the AuGa2–3C-SiC (110) interface was studied in r²SCAN, where its γ_int equals 1.82 J m-2.

the VIr3 (100) [Pm-3m]/Cu2ZnSiTe4 (001) [I-42m] interface was studied in r²SCAN+rVV10 with HSE06 band edges (remark: this method failed a lab check: a barrier's change between two metals on one substrate), where its n-type barrier height equals 0.53 eV and its p-type barrier height equals 0.34 eV.

Within r²SCAN, the TaGe2–InP (001) interface is found to have a γ_int of 1.05 J m-2.

Within r²SCAN with HSE06 band edges, the Sc2Sb–SiGe (110) interface (remark: this method failed its lab check) is found to have an n-type barrier height of 0.50 eV and a p-type barrier height of 0.54 eV.

the PdGa–Ge (110) interface was studied in r²SCAN, where its γ_int equals 0.89 J m-2.

Within r²SCAN+rVV10, the V-ended V3Si (111)–Ti (0001) interface is found to have an interfacial work of separation of 4.33 J m-2, a work of adhesion (limited to the metal's work of cohesion) of 4.33 J m-2, a wetting angle of 37 ° and an equilibrium interfacial distance d_0 of 1.82 angstrom.

Within r²SCAN+rVV10, the ZrSi2 (010) [Cmcm]/Ba3V2O8 (01-12) [R-3m] interface (remark: this method failed a lab check: work of separation) is found to have an interfacial work of separation of 0.98 J m-2.

the MoC (10−11)–In (101) interface was studied in r²SCAN+rVV10, where its interfacial work of separation equals 2.31 J m-2, its work of adhesion (limited to the metal's work of cohesion) equals 1.03 J m-2, its wetting angle equals 0 ° and its equilibrium interfacial distance d_0 equals 2.34 angstrom.